Q: What does LDA (VWN) give for CuAu-I AlGaAs2 (remark: doubtful: it includes the strain energy of another functional's geometry)?
A: The excess enthalpy over a mechanical mixture of F-43m GaAs and F-43m AlAs is 4.815 meV atom⁻¹.